Q: What does r²SCAN give for Fe$_{6}$Pd$_{12}$N [R$\bar{3}$m]?
A: The electronic DOS at the Fermi energy is 0.55 per eV per atom.

Task: estimate the r²SCAN result for NiAgIn$_{4}$ [P4/mmm].
Answer: electronic DOS at the Fermi energy 0.36 per eV per atom

Task: estimate the r²SCAN result for BaZn2GaGe [I4mm].
Answer: electronic DOS at the Fermi energy 0.33 per eV per atom

Q: What does r²SCAN give for SrNi$_{3}$Cu$_{9}$ [C2/m]?
A: The electronic DOS at the Fermi energy is 0.42 per eV per atom.

Task: estimate the r²SCAN result for Cr$_{3}$GeC [Cmcm].
Answer: electronic DOS at the Fermi energy 0.45 per eV per atom

Q: What does r²SCAN give for Li$_{2}$Tm$_{3}$Ge$_{3}$ [Cmcm]?
A: The electronic DOS at the Fermi energy is 0.22 per eV per atom.

Task: estimate the r²SCAN result for rock-salt VN [Fm$\bar{3}$m].
Answer: electronic DOS at the Fermi energy 0.80 per eV per atom

Task: estimate the r²SCAN result for ZrCuZn$_{11}$ [C2/m].
Answer: electronic DOS at the Fermi energy 0.19 per eV per atom

Q: What does r²SCAN give for NiRhZnSn [F$\bar{4}$3m]?
A: The electronic DOS at the Fermi energy is 0.60 per eV per atom.

Q: What does r²SCAN give for TiNbPtAl [Pmmm]?
A: The electronic DOS at the Fermi energy is 0.64 per eV per atom.

Q: What does r²SCAN give for MgPd$_{2}$Bi [Fm$\bar{3}$m]?
A: The electronic DOS at the Fermi energy is 0.33 per eV per atom.

Q: What does r²SCAN give for Mg2Pd2Ga3 [C2/m]?
A: The electronic DOS at the Fermi energy is 0.25 per eV per atom.